Simulation summary

Formula, Space group, Functional, Calculated band gap [eV]
Ga2MoO6, P321, r2SCAN+U, 2.4